ordered RhGa₀.₅Al₀.₅ [Pmma] by r²SCAN => bare plasma frequency ωpl 4.75 eV, √⟨v_F²⟩ 6.80 ×10⁵ m/s, ρλ 17.1 ×10⁻¹⁶ Ω m², lowest Drude plasma frequency 4.56 eV, highest plasma frequency ωp in any direction 4.95 eV, best-axis ρλ 15.7 ×10⁻¹⁶ Ω m²
BaMgPtAg [R3m] by r²SCAN => bare plasma frequency ωpl 3.85 eV, √⟨v_F²⟩ 6.98 ×10⁵ m/s, ρλ 25.0 ×10⁻¹⁶ Ω m², lowest Drude plasma frequency 2.71 eV, highest plasma frequency ωp in any direction 4.31 eV, best-axis ρλ 21.5 ×10⁻¹⁶ Ω m²
NH₄AuI₃ [P-1] by r²SCAN+rVV10 => bare plasma frequency ωpl 2.45 eV, √⟨v_F²⟩ 8.41 ×10⁵ m/s, ρλ 70.3 ×10⁻¹⁶ Ω m², lowest Drude plasma frequency 0.16 eV, highest plasma frequency ωp in any direction 4.06 eV, best-axis ρλ 26.0 ×10⁻¹⁶ Ω m²
Sn₆YLa [P4/mmm] by r²SCAN => bare plasma frequency ωpl 6.72 eV, √⟨v_F²⟩ 9.16 ×10⁵ m/s, ρλ 11.0 ×10⁻¹⁶ Ω m², lowest Drude plasma frequency 6.62 eV, highest plasma frequency ωp in any direction 6.91 eV, best-axis ρλ 10.4 ×10⁻¹⁶ Ω m²
RhMg₂Sc [I4/mmm] by r²SCAN => bare plasma frequency ωpl 4.37 eV, √⟨v_F²⟩ 6.14 ×10⁵ m/s, ρλ 16.4 ×10⁻¹⁶ Ω m², lowest Drude plasma frequency 4.25 eV, highest plasma frequency ωp in any direction 4.61 eV, best-axis ρλ 14.0 ×10⁻¹⁶ Ω m²
TaMo6 [R-3] by r²SCAN => bare plasma frequency ωpl 7.23 eV, √⟨v_F²⟩ 8.13 ×10⁵ m/s, ρλ 8.08 ×10⁻¹⁶ Ω m², lowest Drude plasma frequency 7.13 eV, highest plasma frequency ωp in any direction 7.42 eV, best-axis ρλ 7.41 ×10⁻¹⁶ Ω m²
Hf₅N₄ [R-3m] by r²SCAN => bare plasma frequency ωpl 3.57 eV, √⟨v_F²⟩ 3.68 ×10⁵ m/s, ρλ 15.9 ×10⁻¹⁶ Ω m², lowest Drude plasma frequency 3.48 eV, highest plasma frequency ωp in any direction 3.62 eV, best-axis ρλ 15.8 ×10⁻¹⁶ Ω m²
PdCoZr₄ [P4/mcc] by r²SCAN => bare plasma frequency ωpl 2.43 eV, √⟨v_F²⟩ 1.93 ×10⁵ m/s, ρλ 18.9 ×10⁻¹⁶ Ω m², lowest Drude plasma frequency 2.42 eV, highest plasma frequency ωp in any direction 2.44 eV, best-axis ρλ 18.5 ×10⁻¹⁶ Ω m²
ScZr3Al8 [P3m1] by r²SCAN => bare plasma frequency ωpl 2.42 eV, √⟨v_F²⟩ 2.97 ×10⁵ m/s, ρλ 27.0 ×10⁻¹⁶ Ω m², lowest Drude plasma frequency 2.42 eV, highest plasma frequency ωp in any direction 2.43 eV, best-axis ρλ 25.9 ×10⁻¹⁶ Ω m²
Ga₄Au₆Ca₅ [Cm] by r²SCAN => bare plasma frequency ωpl 2.64 eV, √⟨v_F²⟩ 3.57 ×10⁵ m/s, ρλ 28.9 ×10⁻¹⁶ Ω m², lowest Drude plasma frequency 1.33 eV, highest plasma frequency ωp in any direction 3.90 eV, best-axis ρλ 13.9 ×10⁻¹⁶ Ω m²
Ag₃CuCa₃ [C2/m] by r²SCAN => bare plasma frequency ωpl 4.03 eV, √⟨v_F²⟩ 5.58 ×10⁵ m/s, ρλ 18.6 ×10⁻¹⁶ Ω m², lowest Drude plasma frequency 3.41 eV, highest plasma frequency ωp in any direction 4.74 eV, best-axis ρλ 15.5 ×10⁻¹⁶ Ω m²
Zr2CuAu [Pmma] by r²SCAN => bare plasma frequency ωpl 4.21 eV, √⟨v_F²⟩ 4.85 ×10⁵ m/s, ρλ 14.3 ×10⁻¹⁶ Ω m², lowest Drude plasma frequency 3.85 eV, highest plasma frequency ωp in any direction 4.44 eV, best-axis ρλ 13.3 ×10⁻¹⁶ Ω m²